Computed values

We ran WC on monoclinic BaSnS3 (barium tin sulfide) (C2/m) (remark: doubtful: it includes the strain energy of another functional's geometry) and found that its energy of formation is -1.1 eV/atom.

When cubic Rh2ZnGe (rhodium zinc germanide) (Fm-3m) is calculated with DFT-HSE06, the calculated band gap is 0.0 eV.

We ran G0W0+BSE on tetragonal CaTiO3 (I4/mcm) and found that its binding energy of the lowest direct exciton is 0.488 eV and its refractive index at 589 nm with excitons is 2.353. As measured, CaTiO3 (perovskite, orthorhombic, Pnma) has a refractive index of 2.4 (at 589 nm, mean index).

When a (010) slab of orthorhombic Mo3Ag intermetallic (Cmmm) (slab thickness = 4.3 Å) is calculated with DFT-HSE06 (remark: doubtful: it includes the strain energy of another functional's geometry), the surface energy is 2.0 J/m2.

When a (10-10) slab of hexagonal Sr6PtBi2 intermetallic (P-62m) (slab thickness = 15.2 Å) is calculated with DFT-HSE06 (remark: doubtful: it includes the strain energy of another functional's geometry), the surface energy is 0.4 J/m2.

We ran r2SCAN+D3(BJ) on a 2D sheet of monoclinic Sn5S8Se2 (C2/m) (1L nanosheet) and found that its mean distance to the nearest neighbour is 2.582 Å, its height between the outermost atoms is 3.272 Å, its lattice constant a is 3.693 Å and its lattice constant b is 31.92 Å.

When the CrB-type SrGe (001) surface (slab thickness = 14.5 Å) is calculated with DFT (LDA) (remark: doubtful: it includes the strain energy of another functional's geometry), the surface energy is 0.7 J/m2.

We ran DFT-r2SCAN on monoclinic Pd3NiSn6 intermetallic (P21/c) and found that its density of states within about 0.4 eV of the Fermi level is 0.397 states/eV per atom.

We ran DFT (LDA) on a neutral hafnium-site vacancy (14-fold site) in hexagonal Hf6Zr2Mn intermetallic (P-62m) (27-atom host supercell) and found that its density of states within about 0.4 eV of the Fermi level is 1.243 states/eV per atom.

We ran PET-OMAD-S (machine-learned potential) on orthorhombic PtSnTe (platinum tin telluride) (Pca21) and found that its bulk modulus is 102 GPa.

We ran PET-OMAD-S (machine-learned potential) on orthorhombic Sc2Ru3In intermetallic (Cmmm) and found that its lowest optical phonon at the zone centre (negative if imaginary) is 90.22 cm⁻¹.

When monoclinic BaSrCuAsO (Pm) is calculated with DFT-HSE06, the calculated band gap is 1.3 eV.

We ran DFT-r2SCAN on Pt2CuAl (Pmmm) and found that its density of states within about 0.4 eV of the Fermi level is 0.233 states/eV per atom, its shear modulus (Hill average) is 81.31 GPa, its Young's modulus (Hill average) is 216.7 GPa, its Poisson's ratio (Hill average) is 0.333, its longitudinal speed of sound in a polycrystal is 4.727 km/s and its transverse speed of sound in a polycrystal is 2.367 km/s.

We ran DFT-PBEsol on Nb substituting for Mo (site 1 of 2) in α-NiMoO4 (C2/m) (1 in 4) and found that its substitution energy is -1.2 eV.

When a thin (11-20)-oriented layer of Pd2AsTe (roughly 8 Å in thickness, outermost Te sites occupied by S) is calculated with DFT-PBEsol (remark: doubtful), the density of states within about 0.2 eV of the Fermi level is 0.461 states/eV per atom.

When a (001) slab of monoclinic ScIrGa2 intermetallic (P21/m) (slab thickness = 14.4 Å) is calculated with WC, the work function is 3.5 eV.

When orthorhombic Sc2Mn2PbSi (scandium manganese lead silicide) (Imma) is calculated with DFT-r2SCAN, the mean distance from Si to its 9 nearest neighbours is 2.807 Å.

We ran SevenNet-0 (machine-learned potential) on orthorhombic BaInP (barium indium phosphide) (Pnma) and found that its energy of formation is -0.8 eV/atom.

We ran DFT-PBEsol on neutral molybdenum on the hafnium site in monoclinic Hf2Mo4CN5 (C2) (36-atom host supercell) and found that its density of states within about 0.4 eV of the Fermi level is 0.356 states/eV per atom.

When monoclinic Nb2O2F3 (C2/c) is calculated with r2SCAN+rVV10, the density of states within about 0.4 eV of the Fermi level is 0.379 states/eV per atom.

We ran DFT-r2SCAN on a nitrogen-on-oxygen substitution in cubic Ca6In2O (calcium indium oxide) (Fm-3m) (1 out of 4) and found that its lattice constant a is 9.991 Å, its mean distance from the doped site to its 6 nearest neighbours is 2.391 Å and its change in volume per atom is 0.835 %.

When TaIrO4 (C2/m) is calculated with r2SCAN+D3(BJ)-ATM, the hole mass (harmonic mean over directions) is 0.657 m_e.

We ran DFT-r2SCAN on the neutral fluorine interstitial in orthorhombic GeSi7C7Sn (Pmm2) (32-atom supercell, elemental reference states) (remark: doubtful) and found that its defect formation energy is -1.0 eV.

When MgMn2SnO6 (R3) is calculated with DFT-HSE06, the calculated gap between filled and empty levels is 1.286 eV and the largest spin moment on one atom is 4.235 μB.